First-principles data

With SevenNet-l3i5 (machine-learned potential), we obtain for a neutral Co vacancy (next to 6 Co) in Ta4Co7Ag (R-3m) (36-atom cell, from the pure elements) a defect formation enthalpy ΔH_f of 1.7 eV.
Calculations on the Ti_{Nb}^{0} defect in TiNb2Ru4Al (R-3m, rhombohedral) (32-atom cell, chemical potentials of the pure elements) with MS0 (remark: doubtful: it includes the strain energy of another functional's geometry) yield a defect formation enthalpy ΔH_f of -1.3 eV.
With PBEsol, we obtain for the Vac_{Na}^{0} defect (site 1 of 2) in sodium orthothioborate (C2/c, monoclinic) (28-atom cell, chemical potentials of the pure elements) a defect formation enthalpy ΔH_f of 2.9 eV.
With HSE06, we obtain for a neutral Te vacancy in CdZn2STe2 (I-4m2) (30-atom cell, from the pure elements) a defect formation enthalpy ΔH_f of 2.3 eV.
Calculations on the Va_{Mo}^{0} defect (site 2 of 2) in Mo2VSnS8 (P3m1, trigonal) (36-atom cell, chemical potentials of the pure elements) with r²SCAN (remark: doubtful: it includes the strain energy of another functional's geometry) yield a defect formation enthalpy ΔH_f of 5.9 eV.
Calculations on the Vac_{Mg}^{0} defect (site 2 of 2) in Mg4Ta3TiN8 (R-3m, rhombohedral) (32-atom cell, chemical potentials of the pure elements) with r²SCAN yield a defect formation enthalpy ΔH_f of 2.1 eV.
Calculations on the Vac_{Sc}^{0} defect (next to 1 As and 5 S) in Sc4AsS3 (I4/mmm, tetragonal) (32-atom cell, chemical potentials of the pure elements) with PBEsol yield a defect formation enthalpy ΔH_f of 1.9 eV.
With r2SCAN+rVV10+SOC, we obtain for a neutral Zn-on-In antisite in Rh2ZnIn2 (P4/mbm) (30-atom cell, from the pure elements) a defect formation enthalpy ΔH_f of 0.3 eV.
With PET-OMat-S (machine-learned potential), we obtain for a neutral Ag-on-Al antisite (next to 7 Ag and 1 Al) in Ca2Ag7Al3 (P2/m) (24-atom cell, from the pure elements) a defect formation enthalpy ΔH_f of 0.5 eV.
Calculations on a neutral Zn vacancy (site 2 of 3) in Ag6Zn6Sn (C2/m) (26-atom cell, from the pure elements) with PBEsol yield a defect formation enthalpy ΔH_f of 0.8 eV.
Calculations on the Vac_{Ga}^{0} defect (site 5 of 8) in ordered GaP0.625Sb0.375 (Pm, monoclinic) (32-atom cell, chemical potentials of the pure elements) with r²SCAN (remark: doubtful) yield a defect formation enthalpy ΔH_f of 3.4 eV.
With TM, we obtain for the Ge_{Pd}^{0} defect in NbPdGe (P-62m, hexagonal) (27-atom cell, chemical potentials of the pure elements) (remark: doubtful: it includes the strain energy of another functional's geometry) a defect formation enthalpy ΔH_f of 1.3 eV.
Calculations on a neutral Co vacancy in RuCoAl (F-43m) (24-atom cell, from the pure elements) with PBEsol yield a defect formation enthalpy ΔH_f of 1.7 eV.
With OFR2, we obtain for the Vac_{Mo}^{0} defect (3-fold site) in Zr2Mo2C3 (R3m, rhombohedral) (28-atom cell, chemical potentials of the pure elements) (remark: doubtful: it includes the strain energy of another functional's geometry) a defect formation enthalpy ΔH_f of 2.5 eV.
Calculations on the N_{i}^{0} defect in Ti2ZnO (P21/m, monoclinic) (32-atom cell, chemical potentials of the pure elements) with PET-OMAD-S (machine-learned potential) yield a defect formation enthalpy ΔH_f of -1.9 eV.
With HSE06, we obtain for the Vac_{Y}^{0} defect (6-fold site) in Y3Zr2N4 (P-3m1, trigonal) (36-atom cell, chemical potentials of the pure elements) (remark: doubtful: it includes the strain energy of another functional's geometry) a defect formation enthalpy ΔH_f of 4.4 eV.